Computed values

With RPBE on r2SCAN geometries, we obtain for a Be interstitial defect ($\mathrm{Be_{i}}$) in Ta$_5$N$_6$ (P6$_3$/mcm) (remark: not checked against measurements) a heat of solution of Be from bulk beryllium of 1.27 eV.
Calculations on 2.0 HCl nm⁻² on initially bare Si(111) with the (2×2) adatom–rest-atom reconstruction (in-plane supercell area: 1.53 nm2) with r2SCAN+rVV10 (remark: a rebuilt layer, which a real surface needn't reach; this method missed its lab check on level shifts) yield an E$_v$ of the slab's upper half relative to E$_{vac}$ of -5.40 eV and a CBM of the slab's upper half vs. vacuum of -4.19 eV.
With rev-vdW-DF2, we obtain for W substituting for Te in free-standing monolayer 2H-MoTe$_2$ (remark: not checked against measurements) a charge-neutral formation energy with chemical potentials from bcc W and solid Te of 4.55 eV.
With PBEsol, we obtain for tetragonal (P42/nmc) HfO2 with Ti on 6.25% of the cation sites (clamped to the polar phase's (001) plane at 0% biaxial strain, in its own lowest orientation, one quasi-random Hf30Ti2O64 cell) (remark: the same calculation in r2SCAN+rVV10 missed its lab check; the tetragonal cell is distorted, and is tetragonal only on average) a relative energy with respect to the ferroelectric Pca2_1 film of 53.2 meV per formula unit.
Calculations on a defect pair of Zr-site Ga and a vacancy on the O sublattice ($\mathrm{Ga_{Zr}}$–$\mathrm{V_{O}}$) in monoclinic zirconia (charge 0, spin 1/2, on the O site with 3 Zr at a mean 2.09 Å, about C1 symmetry, nucleus: O with 1 Ga at 1.91 Å and 2 Zr at 2.04 to 2.16 Å, 4.04 Å from the atom with the most spin) with r2SCAN on HSE06 geometries (remark: this charge is never the stable one) yield a ¹⁷O nuclear quadrupole coupling e²Qq/h of -2.54 MHz and a ∫(ρ↑ − ρ↓) dV over the atom's Voronoi cell of 0.032 electrons.
With r2SCAN+rVV10, we obtain for a surface Mo atom (bonded to 10 Mo, and to 2 C of the adsorbate; level with the adsorbate-free surface's top heavy atom; one of 3 alike) beside intact adsorbed Ru(acac)3 on clean Mo(110) surface (at a coverage of 0.65/nm²) (remark: partly dissociated, with a bond stretched by over 18%; at best metastable, as a reacted form is lower) a minimum Mo–Mo bond length of 2.67 angstrom, a longest Mo-Mo bond distance of 3.17 angstrom, a min. Mo-C bond length (C in adsorbate) of 2.36 angstrom and a longest Mo–C bond length to the adsorbate of 2.41 angstrom.
With LDA on r2SCAN+rVV10 geometries, we obtain for a ferroelectric Pca2_1 HfO$_2$(001) film sandwiched between Mo(110) electrodes under short-circuit conditions (8 cation planes thick, bcc Mo strained to fit the film, abrupt single-domain model, polarization counted from cubic fluorite, with 1/2 H added for each outermost cation at its top interface, polarized away from the top interface) (remark: not checked against measurements; includes any change in the interface's reconstruction) a H uptake energy of the interface relative to the stoichiometric interface and H$_2$ at 0 K, uncorrected of -0.62 eV per H added.
Calculations on a single Co atom adsorbed on a pseudomorphic Ir bilayer on Rh(111) with transition-state theory on r2SCAN+rVV10 with PBEsol's prefactor (remark: not checked against measurements; the program warned about an electronic state; the slab's magnetism may be an artefact; the added element's arrangement is assumed) yield a jump rate per path along the easiest diffusion direction at 25 °C of 1.8e+09 s⁻¹, a jump rate per path along the easiest diffusion direction at 100 °C of 8e+09 s⁻¹, a jump rate per path along the easiest diffusion direction at 250 °C of 4.5e+10 s⁻¹ and a jump rate per path along the easiest diffusion direction at 400 °C of 1.2e+11 s⁻¹.
Calculations on OH adsorbed on hydroxylated MgO(111), with 13.1 bridging OH per nm² (coverage 1.09 per nm², intact) with r2SCAN+rVV10 (remark: the gap nearly closes, so it's sensitive to the cell and method) yield a non-local dispersion part of the adsorption energy of -0.07 eV, a ΔE$_{ZPE}$ on adsorption of 0.07 eV and a highest adsorbate harmonic frequency of 3819 cm-1.
With LAK on r2SCAN geometries, we obtain for N-doped InP (F-43m, 3.1×10²⁰ cm⁻³, 1.56% of P sites substituted) (neutral dopants in a periodic supercell, lattice constants fixed at the undoped r2SCAN+rVV10 values, without SOC) (remark: not checked against measurements) a ratio of free-carrier concentration in the host bands to dopant concentration of 0.00.
Calculations on an N atom (in C4H11NSi; bonded to 2 C and Si, and to Ru of the surface) of reacted SiH3(NEt2) (split into C4H11NSi (on O and Ru) and 2 × H (on Ru)) on 0.25 ML O(hcp)/Ru(0001)-(2×2) (at a coverage of 0.99/nm²) with r2SCAN ΔSCF on r2SCAN+rVV10 geometries (remark: its lab check passed, but had no case like this; other products may be lower) yield a N 1s core-level binding energy relative to E$_F$ (calibrated against one experimental peak) of 398.53 eV.
Calculations on the reaction of RuOF$_4$ with HCOOH to form RuO(HCOO)F$_3$ and HF in the gas phase with ωB97X-D3(BJ) yield a Ru–F bond distance (reacting bond, first reactant) of 1.83 angstrom, a Mayer bond index for the Ru-F bond that reacts in the first reactant of 0.83, a Hirshfeld partial charge on the Ru atom of the first reactant of 1.00 e, a separation between the H and O atoms of the second reactant's reacting bond of 0.97 angstrom and a Mayer bond order (MBO) of the reactive H–O bond in the second reactant of 0.95.
With r2SCAN+rVV10, we obtain for the band of the bend of OH bonded to two Al (the 3rd highest in wavenumber of 3 such; 4 modes per cell) at the reacting site after the step O-H* + O-MoF5* → (O)2MoF4* + HF (earlier: MoF6 binds at O-H and loses F as HF) on hydroxylated α-Al$_2$O$_3$(0001) surface with 15.3 bridging OH groups per nm² (slab model with a cell area of 1.4 nm²) (remark: such values missed their lab check in r2SCAN+rVV10; the product may have lower forms) a lowest harmonic normal-mode frequency within the band of 803 cm-1 and a highest harmonic frequency in the band of 836 cm-1.
Calculations on the band of the Si-O stretch of OH bonded to Si (mixed with the motion of the slab's own bonds; 3 modes per cell) at the reacting site after the step Mo(CO)6 → Mo(CO)5* + CO on (101) surface of α-cristobalite SiO$_2$ with 4.9 Q³ silanols/nm² (slab model with a cell area of 1.6 nm²) with rev-vdW-DF2 (remark: the product may have lower forms) yield an average length of the stretching bonds of 1.635 angstrom.
With r2SCAN, we obtain for an In atom (with a share of the trapped electrons; neighbours O at 2.15, 2.16 and 2.20 Å; nearest metal In at 2.88 Å; 2.01 Å from the defect) at an O vacancy with one H 2.8 Å away (charge -1; as H on metal; the missing O was bonded to 3 In; the metals nearest to the vacant site are In at 1.9 Å, In at 2.0 Å, In at 2.5 Å, In at 3.1 Å and In at 3.2 Å) in amorphous 4:2:3 indium-gallium-zinc oxide (remark: a learned potential made the glass; metals trap two of the electrons, and in HSE06 such forms are almost never as stable as charge +1) an increase in s-electron count within the atomic sphere relative to the same atom without the defect of 0.14.
Calculations on the reaction Ni(acac)2* → Ni(CH3C(O)CC(CH3)O)(acac)* + H* on Al/Ni-terminated NiAl(110) precovered with 4.9 C2H5 per nm² (1.64 nm² cell, acac: acetylacetonate) with RPBE//rev-vdW-DF2 yield an apparent activation barrier, referenced to the gas-phase reactant of 4.77 eV.